Calculated properties

HSE06 predicts that ZnIrVMg [No. 216] has an effective mass of electrons of 0.99 mₑ.
r2SCAN-L predicts that Sn$_4$RbCs$_3$Sb$_4$ [No. 8] has an effective mass of electrons of 0.16 mₑ.